DFT results

- Al(CH3)2BrCl* ⟶ Al(CH3)2Cl* + Br* at the Al-terminated (110) facet of γ-phase TiAl: r²SCAN+rVV10//rev-vdW-DF2 (remark: this method puts whole depositions too far uphill; the slab's lower magnetic state isn't used) reaction energy relative to isolated adsorbed species, without coadsorbate interactions -0.20 eV
- Al(CH3)3* + RhCl(PF3)2* → Al(CH3)3Cl* + Rh(PF3)2* on Rh(111): optB88-vdW//rev-vdW-DF2 (remark: this method puts whole depositions too far uphill; a pose with a barely broken bond is lower) reaction energy relative to isolated adsorbed species, without coadsorbate interactions 1.09 eV